Calculations on gaseous Pb(OH)⁺ (singlet, cation of: hydroxolead) with ωB97X-D3(BJ) yield a Pb–O interatomic distance of 1.973 Å.